Simulation summary

r2SCAN ΔSCF run on amorphous 2:1:2 indium-gallium-zinc oxide, Zn atom (neighbours O at 1.85, 1.94, 2.02 and 2.04 Å; nearest metal Zn at 2.84 Å; 2.36 Å from the defect) at an O vacancy (charge +2; the missing O was bonded to 1 In, 1 Ga and 2 Zn; nearest metals Ga at 2.1 Å, Zn at 2.4 Å, In at 2.6 Å, Zn at 2.8 Å and In at 3.1 Å) (remark: not checked against measurements; a learned potential made the glass; includes a lasting rearrangement of the glass; without the cell's charged background, about 0.2 eV higher per unit of positive charge) finished: Zn 2p core-level binding energy shift relative to the Zn average in the defect-free film = 0.26 eV
HSE06 ΔSCF on r2SCAN geometries run on amorphous In-Ga-Zn oxide (In:Ga:Zn = 3:1:2), Zn atom (neighbours O at 2.02, 2.05, 2.06 and 2.06 Å; H at 1.74 Å; nearest metal In at 2.99 Å; 1.74 Å from the defect) at interstitial H (charge -1; as H on metal; nearest metals Zn at 1.7 Å, In at 1.8 Å, In at 2.8 Å, In at 2.8 Å and Ga at 3.4 Å) (remark: not checked against measurements; a learned potential made the glass; usually not the lowest form at this charge; without the cell's charged background, about 0.2 eV higher per unit of positive charge) finished: Zn 2p core-level binding energy shift relative to the Zn average in the defect-free film = 0.03 eV
HSE06 ΔSCF on r2SCAN geometries run on amorphous 2:1:3 indium-gallium-zinc oxide, metal with a share of the trapped electrons at an O vacancy holding one H (charge -1; with two electrons trapped on metals) (remark: not checked against measurements; a learned potential made the glass; without the cell's charged background, about 0.2 eV higher per unit of positive charge; most sites may ionize in a larger cell; some sites aren't minima in HSE06; some sites include a lasting rearrangement of the glass; most sites are probably less stable than at charge +1) finished: average Zn 2p chemical shift at 10 zinc sites from the mean zinc binding energy in the defect-free film = -0.07 eV, minimum Zn 2p core-level shift (CLS) across 10 Zn sites, referenced to the mean Zn binding energy in the defect-free film = -0.53 eV, Zn 2p BE shift vs. the defect-free film's Zn mean (highest of 10 sites occupied by Zn) = 0.52 eV
HSE06 ΔSCF run on a-SiO₂/a-InGaZnO₄ stack, Zn atom (bonded to 4 O at 1.93 to 2.18 Å; 5.1 Å from the defect's centre; 2.1 Å into the amorphous SiO2 from the interface) at an O vacancy with added H (charge +3; 3.0 Å into the amorphous InGaZnO4 from the interface) in a stack (remark: atoms' shifts narrowly missed their lab check; one small model of the interface; includes a wider rearrangement of the stack; an unsure alignment; atoms move off their sites; the passivant doesn't stay bonded at the defect) finished: Zn 2p CLS vs. the same atom with the defect absent = 2.74 eV
HSE06 ΔSCF on r2SCAN geometries run on a-Ga-Zn-O (cation ratio Ga:Zn = 1:5), Zn atom (neighbours O at 1.92, 2.00, 2.14 and 2.41 Å; H at 1.61 Å; nearest metal Zn at 2.92 Å; 1.61 Å from the defect) at interstitial H (charge -1; as H on metal; nearest metals Zn at 1.6 Å, Zn at 1.6 Å, Zn at 2.8 Å, Zn at 2.9 Å and Zn at 3.2 Å) (remark: not checked against measurements; a learned potential made the glass; usually not the lowest form at this charge; includes a lasting rearrangement of the glass; without the cell's charged background, about 0.2 eV higher per unit of positive charge) finished: Zn 2p core-level binding energy shift relative to the Zn average in the defect-free film = -0.25 eV
HSE06 ΔSCF on r2SCAN geometries run on reduced-density amorphous InGaZnO₄ (ρ = 5.24 g cm⁻³), Zn atom (with a share of the trapped electrons; neighbours O at 2.05, 2.05 and 2.08 Å; nearest metal Ga at 2.59 Å; 1.52 Å from the defect) at an O vacancy with one H 2.4 Å away (charge -1; as H on metal; the missing O was bonded to 1 Ga and 2 Zn; the metals nearest to the vacant site are Zn at 1.5 Å, Ga at 1.6 Å, Zn at 1.6 Å, Zn at 3.5 Å and Ga at 3.6 Å) (remark: not checked against measurements; a learned potential made the glass; metals trap two of the electrons, and in HSE06 such forms are almost never as stable as charge +1; without the cell's charged background, about 0.2 eV higher per unit of positive charge) finished: Zn 2p core-level binding energy shift relative to the Zn average in the defect-free film = -0.18 eV
r2SCAN ΔSCF run on a-Ga-Zn-O (cation ratio Ga:Zn = 1:2), Zn atom (neighbours O at 1.94, 2.03, 2.04 and 2.47 Å; H at 1.60 Å; nearest metal Zn at 2.92 Å; 1.6 Å from the defect) at interstitial H (charge -1; as H on metal; nearest metals Zn at 1.6 Å, Zn at 2.0 Å, Zn at 2.4 Å, Ga at 2.5 Å and Ga at 2.9 Å) (remark: not checked against measurements; a learned potential made the glass; usually not the lowest form at this charge; includes a lasting rearrangement of the glass; without the cell's charged background, about 0.2 eV higher per unit of positive charge) finished: Zn 2p core-level binding energy shift relative to the Zn average in the defect-free film = -0.12 eV
r2SCAN ΔSCF run on a-Ga-Zn-O (cation ratio Ga:Zn = 1:1), Zn atom (neighbours O at 1.84, 1.86 and 2.05 Å; nearest metal Zn at 2.67 Å; 2.53 Å from the defect) at an O vacancy (charge +2; the missing O was bonded to 2 Ga and 1 Zn; nearest metals Ga at 2.0 Å, Ga at 2.1 Å, Zn at 2.5 Å, Ga at 3.3 Å and Ga at 3.4 Å) (remark: not checked against measurements; a learned potential made the glass; without the cell's charged background, about 0.2 eV higher per unit of positive charge) finished: Zn 2p core-level binding energy shift relative to the Zn average in the defect-free film = 0.99 eV
LAK ΔSCF on r2SCAN geometries run on amorphous 1:1:2 indium-gallium-zinc oxide, metal with a share of the trapped electrons at interstitial H (charge -1; with two electrons trapped on metals) (remark: not checked against measurements; a learned potential made the glass; without the cell's charged background, about 0.2 eV higher per unit of positive charge; some sites may ionize in a larger cell; most sites include a lasting rearrangement of the glass; most sites are probably less stable than at charge +1) finished: average Zn 2p chemical shift at 11 zinc sites from the mean zinc binding energy in the defect-free film = -0.05 eV, minimum Zn 2p core-level shift (CLS) across 11 Zn sites, referenced to the mean Zn binding energy in the defect-free film = -0.57 eV, Zn 2p BE shift vs. the defect-free film's Zn mean (highest of 11 sites occupied by Zn) = 0.39 eV